crystal, space group, case, method, direction-averaged hole mass from G0W0 [m_e]
Bi2CaO9Ta2, I4/mmm, "start: r²SCAN, carriers: holes", "G₀W₀@r²SCAN, with spin-orbit coupling where it matters, averaged at 300 K, over all directions", 3.13